Calculated properties

PBEsol gives RbNaSiO3 (Pc) a largest coupling of a shear thickness vibration of 20.5 %, a largest transverse coefficient e31,f of a clamped film of 0.73 C/m² and a largest harvesting figure e31,f²/ε of 7.0 GPa.